Simulation summary

ordered Cd0.5Zn0.5Te in R3m was studied in HSE06 hybrid DFT, where its calculated smallest direct gap equals 1.633 eV. γ-gallium monoselenide in R3m (uniaxially strained by -2% along [1-100]) was studied in rVV10, where its lowest optical phonon at the zone centre (negative if imaginary) equals 54.19 cm⁻¹. BaRh2O6 in P-31m (in the unit cell of CaRh2O6) was studied in MACE-MPA-0 (machine-learned potential) (remark: without LO-TO splitting), where its top optical phonon equals 664 cm⁻¹. YAu2In in Fm-3m (in the unit cell of ZrAu2In) was studied in DFT (PBEsol), where its lowest optical phonon at the zone centre (negative if imaginary) equals 83.83 cm⁻¹, its electron-phonon coupling constant λ equals 0.576 and its electrons' mean free path at 300 K equals 7.264 nm. SrMn2C2 in I4/mmm was studied in SCAN, where its density of states within about 0.2 eV of the Fermi level equals 0.337 states/eV per atom, its spin polarisation near the Fermi level equals -41.76 % and its largest spin moment on one atom equals 2.121 μB. Within rev-vdW-DF2, ordered PbS0.4Se0.6 in Immm (remark: doubtful: it includes the strain energy of another functional's geometry) is found to have an energy of formation of -0.62 eV per atom. Mg2OsRuO8 in P2 was studied in optB86b-vdW, where its net moment equals 0.14 μB per atom. Within r2SCAN meta-GGA, Ir4PdAuZn6 in I4/mmm (uniaxially strained by +2% along [001]) is found to have a mean transverse strain of -0.755 %. YIn2Te2S2 in Cm was studied in PET-OMAD-S (machine-learned potential) (remark: without LO-TO splitting), where its top optical phonon equals 237 cm⁻¹. ordered MgSe0.5Te0.5 in R-3m (-0.8% isotropic strain within the (0001) plane) was studied in DFT (PBEsol), where its calculated band gap equals 0.42 eV. Within DFT (PBEsol), SrNiCuSi in R3m is found to have a density of states within about 0.2 eV of the Fermi level of 0.462 states/eV per atom, a mean Fermi velocity of 5.551 10⁵ m/s, a shear modulus (Hill average) of 37.11 GPa, a Young's modulus (Hill average) of 96.13 GPa, an elastic constant C11 of 189.6 GPa and an elastic constant C12 of 65.11 GPa. Within RS-DDH, YScAl2N4 in P4/mmm is found to have a calculated smallest direct gap of 1.685 eV. Sc2InN3 in P-3m1 (uniaxially strained by -0.5% along [0001]) was studied in r2SCAN meta-GGA, where its lattice constant a equals 3.243 Å, its lattice constant c equals 7.799 Å, its density equals 5.769 g/cm³, its mean distance to the nearest neighbour equals 2.264 Å, its shortest distance from In to its first shell of neighbours equals 2.316 Å and its longest distance from In to its first shell of neighbours equals 2.316 Å. Within rVV10, NbW2S4Te2 in Cm (at 1.5 GPa) is found to have a lowest optical phonon at the zone centre (negative if imaginary) of 76.41 cm⁻¹. Within DFT (PBEsol), IrRu in Pmmn is found to have an electron-phonon coupling constant λ of 0.510 and an electrons' mean free path at 300 K of 6.707 nm. AuPd2Zn in P4/mmm was studied in HSE06 hybrid DFT (remark: doubtful: it relaxed to a cell whose proportions differ from the given one's by over 8%), where its bulk modulus equals 151 GPa. Experiment gives In0.5Ga0.5As (alloy, F-43m) a band gap of 0.75 eV. Within HSE06 hybrid DFT, ordered In0.5Ga0.5As in P3m1 is found to have a calculated smallest direct gap of 0.369 eV. Nb10CrRe in I4/mmm was studied in DFT (PBEsol), where its calculated band gap equals 0.00 eV. Within r2SCAN meta-GGA, CaTiN2 in Pmmn is found to have an energy of formation of -1.68 eV per atom. IrSnTe in P2_1/c (-3% isotropic strain within the (001) plane) was studied in DFT (PBEsol) (remark: doubtful: two programs disagree under PBEsol), where its energy relative to the unstrained cell equals 34.97 meV/atom. Within PBEsol0, BaSrCa2Sb2O in I4mm (-3.6% isotropic strain within the (001) plane) is found to have a lowest optical phonon at the zone centre (negative if imaginary) of 65.81 cm⁻¹. Ba2CdAl2O6 in C2/m was studied in r2SCAN+D3(BJ)-ATM, where its energy of formation equals -2.61 eV per atom. Within HISS+SOC, WPtGe in P4/nmm is found to have a density of states within about 0.2 eV of the Fermi level of 0.482 states/eV per atom. CsBeBrCl2 in Cc (uniaxially strained by -2.4% along [100]) was studied in r2SCANh, where its calculated smallest direct gap equals 6.534 eV. Within PET-OMat-S+D3(BJ) (machine-learned potential), Hf2SnSSe5 in Cm (uniaxially strained by +1% along [010]) (remark: without LO-TO splitting) is found to have a top optical phonon of 288 cm⁻¹. Within PET-OMat-S+D3(BJ) (machine-learned potential), In2Ga2SSe3 in Pm (-3% biaxial strain in the (001) plane, other dimensions held) (remark: without LO-TO splitting) is found to have a top optical phonon of 306 cm⁻¹. Measurements on FeSi (B20, P213) find a Debye temperature of 680 K (from elastic constants). iron monosilicide in Pm-3m was studied in r2SCAN meta-GGA, where its elastic constant C44 equals 110.0 GPa, its Poisson's ratio (Hill average) equals 0.292, its longitudinal speed of sound in a polycrystal equals 8.048 km/s, its transverse speed of sound in a polycrystal equals 4.365 km/s and its elastic Debye temperature equals 669.5 K. Within DFT (PBEsol), NbW2Ir3 in P4/mmm (remark: without LO-TO splitting) is found to have a top optical phonon of 219 cm⁻¹. Zr2O in P4_2/mnm was studied in HSE06 hybrid DFT (remark: doubtful: it includes the strain energy of another functional's geometry), where its energy of formation equals -1.85 eV per atom. Within r2SCAN+SOC, Zn5AgSi in P4/mmm is found to have a density of states within about 0.2 eV of the Fermi level of 0.220 states/eV per atom. Within DFT (PBEsol), orthorhombic ruthenium diboride is found to have a density of states within about 0.2 eV of the Fermi level of 0.216 states/eV per atom, a Drude plasma energy (mean over directions) of 3.589 eV and a resistivity times mean free path, ρλ (mean over directions) of 19.14 10⁻¹⁶ Ω m². LaCuSi3 in Fmm2 was studied in r2SCAN meta-GGA, where its calculated band gap equals 0.00 eV.